Within r²SCAN, rhombohedral Y3MgCu4 [R-3m] is found to have an electrons per atom (filled shells, Y 4d) of 2.4, a band centre from the Fermi level (filled shells, Y 4d) of -2.01 eV, an electrons per atom (filled shells, Cu 3d) of 9.7 and a band centre from the Fermi level (filled shells, Cu 3d) of -3.13 eV. Within r2SCAN+rVV10, monoclinic Tl2BaCeSe4 [P2/m] is found to have an electrons per atom (filled shells, Ce 4f) of 1.0, a band centre from the valence band top (filled shells, Ce 4f) of -1.20 eV, an electrons per atom (filled shells, Se 4p) of 4.7 and a band centre from the valence band top (filled shells, Se 4p) of -1.98 eV. monoclinic MgNi2TeO6 [P21/c] was studied in r2SCAN+U, where its electrons per atom (filled shells, O 2p) equals 5.2 and its band centre from the valence band top (filled shells, O 2p) equals -2.83 eV. orthorhombic Cu8Au4In [Pmm2] was studied in r²SCAN, where its electrons per atom (filled shells, Cu 3d) equals 9.8, its band centre from the Fermi level (filled shells, Cu 3d) equals -2.65 eV, its electrons per atom (filled shells, Au 5d) equals 9.7, its band centre from the Fermi level (filled shells, Au 5d) equals -5.04 eV, its electrons per atom (filled shells, In 5s) equals 1.2 and its band centre from the Fermi level (filled shells, In 5s) equals -6.02 eV. Within r²SCAN, orthorhombic YbAuAl [Pnma] is found to have an electrons per atom (filled shells, Yb 5d) of 1.9, a band centre from the Fermi level (filled shells, Yb 5d) of -3.34 eV, an electrons per atom (filled shells, Yb 4f) of 13.7, a band centre from the Fermi level (filled shells, Yb 4f) of -0.33 eV, an electrons per atom (filled shells, Au 5d) of 9.5 and a band centre from the Fermi level (filled shells, Au 5d) of -5.49 eV. Pd4BiAs [P21/m] was studied in r²SCAN, where its electrons per atom (filled shells, Pd 4d) equals 9.3, its band centre from the Fermi level (filled shells, Pd 4d) equals -2.94 eV, its electrons per atom (filled shells, Bi 6s) equals 1.8, its band centre from the Fermi level (filled shells, Bi 6s) equals -11.00 eV, its electrons per atom (filled shells, Bi 6p) equals 3.2 and its band centre from the Fermi level (filled shells, Bi 6p) equals -3.61 eV. γ-NaAsSe2 [Pc] was studied in r2SCAN+rVV10, where its electrons per atom (filled shells, As 4s) equals 1.8, its band centre from the valence band top (filled shells, As 4s) equals -10.25 eV, its electrons per atom (filled shells, As 4p) equals 2.8, its electrons per atom (filled shells, Se 4p) equals 4.6 and its band centre from the valence band top (filled shells, Se 4p) equals -1.97 eV. Within r2SCAN+rVV10, TeSe2 [P21/c] is found to have an electrons per atom (filled shells, Te 5s) of 1.9, a band centre from the valence band top (filled shells, Te 5s) of -11.03 eV, an electrons per atom (filled shells, Te 5p) of 3.8, a band centre from the valence band top (filled shells, Te 5p) of -2.95 eV, an electrons per atom (filled shells, Se 4p) of 4.2 and a band centre from the valence band top (filled shells, Se 4p) of -3.44 eV. Within r²SCAN, tetragonal Y2Cu2Bi [P4/mbm] is found to have an electrons per atom (filled shells, Y 4d) of 2.1, a band centre from the Fermi level (filled shells, Y 4d) of -2.15 eV, an electrons per atom (filled shells, Cu 3d) of 9.7, a band centre from the Fermi level (filled shells, Cu 3d) of -3.32 eV, an electrons per atom (filled shells, Bi 6s) of 1.7 and a band centre from the Fermi level (filled shells, Bi 6s) of -11.46 eV. Within r2SCAN+rVV10, monoclinic CsBa2YCl8 [P2/m] is found to have an electrons per atom (filled shells, Cs 5p) of 6.0, a band centre from the valence band top (filled shells, Cs 5p) of -5.83 eV, an electrons per atom (filled shells, Ba 5p) of 6.0, a band centre from the valence band top (filled shells, Ba 5p) of -10.96 eV, an electrons per atom (filled shells, Y 4d) of 1.5 and an electrons per atom (filled shells, Cl 3p) of 5.7. monoclinic Ba2Pd6PtSi [C2/m] was studied in r²SCAN, where its electrons per atom (filled shells, Si 3p) equals 2.7 and its band centre from the Fermi level (filled shells, Si 3p) equals -3.65 eV. Within r2SCAN+rVV10, C10H6Br2Cl2CuI2N2 [C2/c] is found to have an electrons per atom (filled shells, Cu 3d) of 9.3, a band centre from the valence band top (filled shells, Cu 3d) of -2.24 eV, an electrons per atom (filled shells, C 2p) of 2.7, a band centre from the valence band top (filled shells, C 2p) of -5.22 eV, an electrons per atom (filled shells, N 2p) of 3.4 and a band centre from the valence band top (filled shells, N 2p) of -5.13 eV. Within r²SCAN, Ba4Ag [P4/nbm] is found to have an electrons per atom (filled shells, Ba 5p) of 6.0, a band centre from the Fermi level (filled shells, Ba 5p) of -14.79 eV, an electrons per atom (filled shells, Ag 4d) of 9.9 and a band centre from the Fermi level (filled shells, Ag 4d) of -4.94 eV. hexagonal DyMg2Cu9 [P63/mmc] was studied in r²SCAN, where its electrons per atom (filled shells, Dy 5d) equals 2.5, its band centre from the Fermi level (filled shells, Dy 5d) equals -2.86 eV, its electrons per atom (filled shells, Cu 3d) equals 9.8 and its band centre from the Fermi level (filled shells, Cu 3d) equals -3.21 eV. Within r2SCAN+rVV10, CaMg2BiAs [P3m1] is found to have an electrons per atom (filled shells, As 4p) of 5.0 and a band centre from the valence band top (filled shells, As 4p) of -2.55 eV. monoclinic Nb2CoIrGe2 [Pm] was studied in r²SCAN, where its electrons per atom (filled shells, Nb 4d) equals 4.1, its band centre from the valence band top (filled shells, Nb 4d) equals -2.28 eV, its electrons per atom (filled shells, Co 3d) equals 7.9, its band centre from the valence band top (filled shells, Co 3d) equals -1.72 eV, its electrons per atom (filled shells, Ir 5d) equals 7.9 and its band centre from the valence band top (filled shells, Ir 5d) equals -3.23 eV. BaNi4Si12 [Im-3] was studied in r²SCAN, where its electrons per atom (filled shells, Ba 5p) equals 5.9, its band centre from the Fermi level (filled shells, Ba 5p) equals -12.45 eV, its electrons per atom (filled shells, Ni 3d) equals 8.9, its band centre from the Fermi level (filled shells, Ni 3d) equals -2.48 eV, its electrons per atom (filled shells, Si 3p) equals 2.7 and its band centre from the Fermi level (filled shells, Si 3p) equals -3.37 eV. Within r²SCAN, TlSb4F13 [I-4] is found to have an electrons per atom (filled shells, Sb 5p) of 1.2, a band centre from the valence band top (filled shells, Sb 5p) of -3.46 eV, an electrons per atom (filled shells, F 2p) of 5.6 and a band centre from the valence band top (filled shells, F 2p) of -3.15 eV. Within r²SCAN, TaNb5Rh2 [P-4m2] is found to have an electrons per atom (filled shells, Ta 5d) of 3.9, a band centre from the Fermi level (filled shells, Ta 5d) of -2.33 eV, an electrons per atom (filled shells, Nb 4d) of 4.2, a band centre from the Fermi level (filled shells, Nb 4d) of -2.31 eV, an electrons per atom (filled shells, Rh 4d) of 8.1 and a band centre from the Fermi level (filled shells, Rh 4d) of -3.28 eV. Within r²SCAN, K2GeSi3O9 [P63/m] is found to have an electrons per atom (filled shells, K 3p) of 6.0, a band centre from the valence band top (filled shells, K 3p) of -11.46 eV, an electrons per atom (filled shells, Ge 4s) of 0.6, a band centre from the valence band top (filled shells, Ge 4s) of -8.39 eV, an electrons per atom (filled shells, Ge 4p) of 1.0 and a band centre from the valence band top (filled shells, Ge 4p) of -5.23 eV. monoclinic La6CO3N2 [C2/m] was studied in r²SCAN, where its electrons per atom (filled shells, La 5d) equals 1.6, its band centre from the Fermi level (filled shells, La 5d) equals -2.77 eV, its electrons per atom (filled shells, La 4f) equals 0.2, its band centre from the Fermi level (filled shells, La 4f) equals -2.67 eV, its electrons per atom (filled shells, C 2p) equals 3.1 and its band centre from the Fermi level (filled shells, C 2p) equals -1.33 eV. Within r²SCAN, hexagonal Hf2Mn12P7 [P-6] is found to have an electrons per atom (filled shells, Hf 5d) of 3.3, a band centre from the Fermi level (filled shells, Hf 5d) of -3.37 eV, an electrons per atom (filled shells, Mn 3d) of 5.8, a band centre from the Fermi level (filled shells, Mn 3d) of -2.60 eV, an electrons per atom (filled shells, P 3p) of 3.9 and a band centre from the Fermi level (filled shells, P 3p) of -5.27 eV. Within r²SCAN, orthorhombic Y4CoGe8 [Pmm2] is found to have an electrons per atom (filled shells, Y 4d) of 2.2, a band centre from the Fermi level (filled shells, Y 4d) of -2.47 eV, an electrons per atom (filled shells, Co 3d) of 8.0, a band centre from the Fermi level (filled shells, Co 3d) of -1.85 eV, an electrons per atom (filled shells, Ge 4s) of 1.4 and a band centre from the Fermi level (filled shells, Ge 4s) of -8.39 eV. Within r²SCAN, orthorhombic CuScSnS3 [Pnma] is found to have an electrons per atom (filled shells, S 3p) of 4.8 and a band centre from the valence band top (filled shells, S 3p) of -3.24 eV.